Calculated properties

a 3-atom Mo cluster on Ta(110) (lowest flat-lying form) was studied in r²SCAN+rVV10, where its shortest Mo-Mo distance in the cluster equals 2.50 Å, its shortest adsorbate–Ta(surface) distance equals 2.46 Å, its Q_Bader of the cluster equals -1.05 e, its m_s of the cluster (Hirshfeld, net) equals 0.0 μB and its binding energy of the cluster to the surface, relative to the free cluster in the same frozen geometry (positive if bound) equals 12.29 eV.
5-atom Mo cluster on the Co(0001) surface (most stable three-dimensional or standing geometry) was studied in RPBE, where its shortest Mo-Mo distance in the cluster equals 2.35 Å, its shortest adsorbate–Co(surface) distance equals 2.41 Å, its Q_Bader of the cluster equals 0.91 e, its m_s of the cluster (Hirshfeld, net) equals 0.0 μB and its binding energy of the cluster to the surface, relative to the free cluster in the same frozen geometry (positive if bound) equals 9.78 eV.